Calculated properties

| formula | case | method | remark | ε(+1/0) − E$_{VBM}$, a-InGa$_3$Zn$_2$O$_8$ [eV] |
|---|---|---|---|---|
| nitrogen on the oxygen site with added hydrogen near the interface of a-Al$_2$O$_3$ on a-InGa$_3$Zn$_2$O$_8$ | depth in a-InGa$_3$Zn$_2$O$_8$ = 0.2 Å, relative to interface 1 | DFT-HSE06 | one site in one model; a metastable level; the passivant doesn't stay bonded at the defect; its depth differs with its charge; this method missed its lab check | 1.06 |